Computed values

At the r2SCAN+rVV10 with HSE06 band edges level, a Se monovacancy in trigonal Ge3Te2Se [P-3m1, no. 164] (remark: further charges may be stable) shows an E(+2/0) - E_VBM of 0.11 eV and an E_CBM - E(+2/0) of 0.32 eV.

According to r2SCAN with HSE06 band edges, an Al-on-S antisite defect in chalcopyrite copper aluminium disulphide has an E(+2/+1) - E_VBM of 0.55 eV, an E_CBM - E(+2/+1) of 2.61 eV, an E(+1/0) - E_VBM of 1.49 eV, an E_CBM - E(+1/0) of 1.67 eV, an E(0/-1) - E_VBM of 2.36 eV and an E_CBM - E(0/-1) of 0.80 eV.

According to DFT (r2SCAN), a (011) slab of orthorhombic Y3VO7 [C222_1, no. 20] (O-terminated, with O, O and 3 O beneath) has an occupied surface-state level above the bulk VBM of 0.16 eV and an azimuthally averaged tensile surface stress of 1.7 N/m.

According to DFT (r2SCAN), a (100) slab of full-Heusler YPd2Sb (terminated by 2 Pd, with YSb beneath and, on the other side, YSb-terminated, with 2 Pd beneath) has a surface energy γ̄ (mean of top and bottom surfaces) of 1.05 J/m² and an average tensile surface stress (τ_11 + τ_22)/2 of 0.7 N/m.

At the DFT (r2SCAN) level, a (110) slab of cubic Zr3TiO [Pm-3m, no. 221] (terminated by half a plane of Zr, with ZrTiO beneath) shows a surface energy per unit area of 2.04 J/m².

According to r2SCAN with HSE06 band edges, a Dy dopant on a Ca site in tetragonal Ca2Mg2GeSi [P4mm, no. 99] (site at 0 0 0, multiplicity 1, Wyckoff letter a) (remark: 4f levels left out) has an E(+1/0) - E_VBM of 0.48 eV and an E_CBM - E(+1/0) of 0.01 eV.

At the DFT (r2SCAN) level, a B dopant on a Si site paired with an O dopant on a C site in β-carborundum shows an E_bind (B_Si (q = -1) + O_C (q = +2) → (B_Si–O_C) (q = +1), positive means attraction) of 2.46 eV.

According to DFT (r2SCAN), a (201) slab of tetragonal Nb3Si2 [P4/mbm, no. 127] (Si-terminated, with Nb beneath) has a workfunction of 4.46 eV.